At the DFT (PBEsol) level, a P-for-S substitution (P_S) (site 2 of 3) in Zn8S3Se2Te3 (space group Pm) (substitution level 1/6) shows a calculated largest energy gap near the Fermi level of 0.939 eV and a calculated E_gap (HOMO-LUMO) of 0.000 eV.

At the HISS level, NaCl-type thorium mononitride(001) surface (d_slab = 12.8 Å) shows a calculated E_gap of 0.00 eV.

At the DFT (PBEsol) level, the (010) surface plane of lithium thallium bromide Li3Tl2Br5 (space group C2/m) (d_slab = 8.3 Å) shows a surface energy of 0.19 J m⁻².

According to DFT (PBEsol), Tl5Br4I(110) surface (space group I4/mmm) (d_slab = 10.0 Å) has an ionisation energy of 5.13 eV.

According to DFT (r2SCAN), a (100)-oriented film of PtSiS (approximately 9 Å thick, with Se on the outermost S sites) has an ionisation energy of 5.21 eV.

At the DFT (PBEsol) level, a Rh-for-Ir substitution (Rh_Ir) in magnesium iridium phosphide MgIrP (space group P21/c) (substitution level 1/8) shows a ΔE_sub of -0.39 eV.

At the CAM-B3LYP level, the rubidium magnesium bismuth arsenide Rb4Mg4BiAs3 (space group I4mm) shows a calculated E_gap of 3.84 eV.

According to DFT (PBEsol), the (0001) surface of V3N2 (space group R-3c) (4.7 Å film) has a density of states within about 0.2 eV of the Fermi energy of 1.344 states/eV per atom.

According to DFT (PBEsol), the neutral C vacancy (V_C) (site 2 of 6) in Si2C3 (space group Cm) (50-site supercell, μ_Si at the Si-rich limit) has an E_form of 3.22 eV.

At the r²SCAN+D3(BJ) level, As2Te2S (space group C2/m) shows a ΔHf of -0.01 eV per atom.

At the HISS+SOC level, the (100) surface plane of BaMoO4 (barium molybdate) (space group P21/m) (d_slab = 13.8 Å) shows a calculated minimum direct band gap of 6.512 eV. Measurements on bulk BaMoO4 (scheelite, I41/a) find an optical gap of 4.47 eV (powder, ball-milled 30 min at 850 rpm, crystallite size 27 nm, UV-Vis absorption).

According to hybrid DFT (HSE06), a (100)-oriented film of scandium aluminum germanide Sc2Al3Ge2 (approximately 10 Å thick, indexed in the ordered unit cell, with Ga on the outermost Al sites) has a density of states within about 0.2 eV of the Fermi energy of 0.396 states/eV per atom.

According to DFT (PBEsol), a Sb-for-As substitution (Sb_As) in Be2Si2P3As (space group C2) (substitution level 1/6) has a calculated largest energy gap near the Fermi level of 0.786 eV and a calculated E_gap (HOMO-LUMO) of 0.786 eV.

According to EAM (force field), CuAu3Ag6 (space group C2) has a speed of sound (shear waves, polycrystal) of 1.655 km/s and a Debye temperature ΘD from the average sound velocity of 218.5 K.

According to DFT (PBEsol), a (10-10)-oriented film of calcium gold antimonide Ca6AuSb2 (approximately 14 Å thick, indexed in the ordered unit cell, with Ba on the outermost Ca sites) has a WF of 1.96 eV.

At the DFT (r2SCAN) level, the Co-Cu compound Co2Cu5 (space group C2/m) shows a total magnetic moment per atom of 0.50 Bohr magnetons per atom.

According to HSE12s, Sb substituting for Pt in fluorite-type PtSn2 (space group Fm-3m) (1 in 8) (remark: doubtful) has a density of states within about 0.4 eV of the Fermi energy of 0.416 states/eV per atom.

At the HISS level, an Ag-for-Ni substitution (Ag_Ni) (5-fold site) in lanthanum platinum nickel arsenide La2PtNi3As4 (space group C222) (substitution level 1/9) shows a density of states within about 0.4 eV of the Fermi energy of 0.286 states/eV per atom.

At the PET-MAD-S 1.6+D3(BJ) (machine-learned potential) level, a 2D form of Mo4S5Se2Te (space group Pm) (3-layer slab) shows a cleavage energy of 0.45 J m⁻².

At the hybrid DFT (HSE06) level, BaWN3 (space group P1) shows a calculated largest energy gap near the Fermi level of 1.805 eV and a calculated E_gap (HOMO-LUMO) of 1.805 eV.

At the LAK level, the (010) surface plane of Al2Te3 (aluminium telluride) (space group Cc) (d_slab = 12.7 Å) (remark: doubtful: it includes the strain energy of another functional's geometry) shows a surface energy of 0.36 J m⁻².

At the DFT (r2SCAN) level, a Sb-for-Bi substitution (Sb_Bi) in BiMnSe2I (space group C2/m) (substitution level 1/6) (remark: not the ground state) shows a total spin magnetic moment of the cell of 30 Bohr magnetons and a largest atomic spin magnetic moment of 4.585 Bohr magnetons.

At the r²SCAN+rVV10 level, a Co-for-Ru substitution (Co_Ru) in Ru-Cu-Al compound RuCuAl4 (space group I4/mmm) (substitution level 1/4) shows a density of states within about 0.4 eV of the Fermi energy of 0.436 states/eV per atom.

According to DFT (PBEsol), the Fe-Mn-Co-Pt compound FeMn3Co2Pt4 (space group Amm2) (remark: not the ground state) has a density of 13.99 g/cc, a mean NN distance of 2.486 Å, a unit cell dimension a of 4.311 Å, a length of lattice vector b of 2.834 Å, a c-axis length of 21.73 Å and a Co–neighbour distance averaged over the 12 closest atoms of 2.609 Å.

At the DFT (LDA) level, the barium iridium silicide BaIr4Si4 (space group I4/m) (remark: doubtful: it includes the strain energy of another functional's geometry) shows a ΔHf of -0.77 eV per atom.

At the BEEF-vdW level, PbCaGeO4 (space group Fdd2) (remark: doubtful: the cell and its end members may not have kept one structure) shows an energy of mixing ΔE_mix (reference states: Ca2GeO4 and Pb2GeO4, both in space group Fddd) of -2.000 meV/atom.

At the DFT (r2SCAN) level, the (11-20) surface plane of cesium potassium mercury antimonide Cs2K2HgSb2 (space group R-3m) (d_slab = 6.1 Å) shows a calculated E_gap of 1.01 eV.

According to DFT (r2SCAN), an Au-for-Ge substitution (Au_Ge) in α-PbO2-type germanium oxide (substitution level 1/16) has a ΔE_sub of 7.00 eV.

According to DFT (r2SCAN), a Mn-for-Si substitution (Mn_Si) in CrB-type zirconium monosilicide (substitution level 1/12) has a density of states within about 0.4 eV of the Fermi energy of 0.396 states/eV per atom, a spin polarisation near the Fermi level of 0.87 %, a total spin magnetic moment of the cell of 3.724 Bohr magnetons and a largest atomic spin magnetic moment of 3.463 Bohr magnetons.

According to PBEsol+D3(BJ), Zn substituting for Ga (site 2 of 2) in Ga3Al5P8 (space group Amm2) (1 in 6) (remark: doubtful: it includes the strain energy of another functional's geometry) has a ΔE_sub of 1.14 eV.

At the r²SCAN+rVV10 level, a Sb-for-Te substitution (Sb_Te) in Ge4S2SeTe (space group Cc) (substitution level 1/4) shows a unit cell dimension a of 7.618 Å, a length of lattice vector b of 22.27 Å, a c-axis length of 5.881 Å, an avg. dopant–NN distance (3 neighbors) of 2.744 Å and a volumetric strain based on volume per atom of -1.114 %.

According to hybrid DFT (HSE06), the (101) surface of Ta4NbIr5 (space group P4/mmm) (11.3 Å film) (remark: doubtful: it includes the strain energy of another functional's geometry) has a surface energy of 3.05 J m⁻².